Calculated properties

r2SCAN+U+rVV10 predicts that monoclinic W<sub>2</sub>O<sub>3</sub>I<sub>4</sub> (P2/m, monoclinic) has a nearest-neighbour W–O distance of 1.83 angstrom and a nearest-neighbour W–I distance of 2.73 angstrom.
r2SCAN meta-GGA gives tetragonal BaLa<sub>2</sub>ZnS<sub>5</sub> (I4/mcm, tetragonal) a nearest-neighbour Zn–S distance of 2.29 angstrom, a nearest-neighbour La–S distance of 2.83 angstrom and a nearest-neighbour Ba–S distance of 3.42 angstrom.
r2SCAN+U predicts that La2NiIrO6 (P21/c) has a nearest-neighbour Ir–O distance of 2.00 angstrom, a nearest-neighbour Ni–O distance of 2.05 angstrom and a nearest-neighbour La–O distance of 2.40 angstrom.
r2SCAN meta-GGA predicts that barium tungstate-II has a nearest-neighbour W–O distance of 1.76 angstrom and a nearest-neighbour Ba–O distance of 2.57 angstrom.
r2SCAN meta-GGA gives Sc2MgO (R-3m) a nearest-neighbour Sc–O distance of 2.22 angstrom and a nearest-neighbour Sc–Mg distance of 3.21 angstrom.
r2SCAN meta-GGA predicts that β-lanthanum disulfide has a NN S–S separation of 2.10 angstrom and a nearest-neighbour La–S distance of 2.91 angstrom.
r2SCAN+U predicts that monoclinic SrCrP<sub>2</sub>O<sub>7</sub> (P2<sub>1</sub>/c, monoclinic) has a nearest-neighbour P–O distance of 1.51 angstrom, a nearest-neighbour Cr–O distance of 1.99 angstrom and a nearest-neighbour Sr–O distance of 2.54 angstrom.
r2SCAN+rVV10 predicts that orthorhombic C<sub>8</sub>H<sub>6</sub>Cl<sub>2</sub>O<sub>4</sub> (Pnma, orthorhombic) has a nearest-neighbour C–H distance of 1.09 angstrom, a nearest-neighbour C–O distance of 1.21 angstrom, a NN C–C separation of 1.36 angstrom and a nearest-neighbour C–Cl distance of 1.71 angstrom.